First-principles data

Crystal	Space group	System	Functional	Remark	Result
Sc2Hf2ZrSi3	Cmcm	(011) surface	DFT-r2SCAN	-	surface energy σ 1.81 J/m2
NbCoAl	P4122	-	DFT-r2SCAN	the magnetic order is undecided	largest atomic magnetic moment 1.56 μ_B; μ_0M_s 0.46 T; absolute value of the spin polarization at E_F 48 %; FM stabilisation energy against the most favourable competing order 2 meV per magnetic atom
rocksalt HfC	No. 225	treated as non-magnetic	DFT-r2SCAN	-	atomic volume 12.5 Å³ per atom
AgHgVO₄	No. 14	-	DFT-r2SCAN	-	volumetric mass density 6.91 g/cc; energy relative to the most stable decomposition products 8 meV/atom; E_coh 4.21 eV/atom
Hf2Ru	P-3m1	(0001) surface	DFT-PBEsol	-	surface energy σ 2.03 J/m2
MnBe₂As₂	No. 164	H interstitial defect	DFT-r2SCAN	-	binding energy for single-H insertion -1.35 eV; relaxation volume of one H interstitial 13.6 Å^3; M_tot(host cell + one H atom) − M_tot(host cell) 1 μ_B
Ru₈PdZn₇Sb₈	No. 225	(211) facet	r2SCAN+rVV10	-	surface energy σ 1.72 J/m2
GaTeI	No. 156	-	r2SCAN+D4	-	E_exf 13.2 meV/Å²
CuHg₂AlTe₄	No. 82	-	DFT-HSE06	-	calculated E_g^dir 1.02 eV; bandgap calculated with spin–orbit coupling (SOC) 0.77 eV
Th4Os3	I-43d	(211) surface	DFT-r2SCAN	-	surface energy σ 1.30 J/m2
Ni₂AlSi₂	No. 164	-	DFT-r2SCAN	-	net spin moment 0.00 μB per atom
Ta₂MoS₆	No. 193	(0001) facet	DFT-r2SCAN	-	work function 6.13 eV
Cs2TlBiTe3	P213	-	r2SCAN+rVV10	-	volumetric mass density 5.89 g/cc; E_coh 2.77 eV/atom
Rh₄Zr₃Te₄	No. 215	-	DFT-HSE06	-	calculated E_g^dir 1.57 eV
LiLa₂FeO₆	No. 148	-	r2SCAN+rVV10	-	compression modulus 138 GPa
Zn₅In₂Sn₅N₁₂	No. 7	-	r2SCAN+rVV10	-	modulus of rigidity 66 GPa; Young's modulus 173 GPa